Within PBE, As₂Cr₅Mn in P-4m2 is found to have a shear modulus of 108 GPa and an E of 276 GPa. Within PBE, F₆K₂NaY in Fm-3m is found to have a shear modulus of 17.9 GPa and an E of 46 GPa. Within PBE, gamma-triphosphorus pentanitride in Imm2 is found to have a shear modulus of 111 GPa and an E of 258 GPa. Within r2SCAN, AsAuCa in I4₁md is found to have a shear modulus of 21 GPa and an E of 57 GPa. F₄RbSc in Cmc2₁ was studied in r²SCAN+rVV10, where its shear modulus equals 19 GPa and its E equals 49 GPa. AsAuNa₂ in Cmcm was studied in r2SCAN, where its shear modulus equals 18 GPa and its E equals 45 GPa. AsBiIr₂S₂ in P2₁ was studied in r²SCAN+rVV10, where its shear modulus equals 96 GPa and its E equals 240 GPa. Within r2SCAN, CoNiSi₂W₂ in Ama2 is found to have a shear modulus of 172.9 GPa and an E of 435 GPa. Within r2SCAN, PbFCl-type europium oxychloride in P4/nmm is found to have a shear modulus of 36.6 GPa and an E of 94 GPa. Al₃Ni₅Si₂ in R-3m was studied in PBE, where its shear modulus equals 57 GPa and its E equals 154 GPa. Within r2SCAN, AlB2-type TiB2 in P6/mmm (no spin) is found to have a shear modulus of 266 GPa and an E of 596 GPa. Experimentally, TiB2 (P6/mmm) has a shear modulus of 259 GPa (ceramic, extrapolated to zero porosity) and a Young's modulus of 560 GPa (ceramic, >95% dense). Within r2SCAN, NaZnH3 in C2/c is found to have a shear modulus of 14.8 GPa and an E of 37 GPa.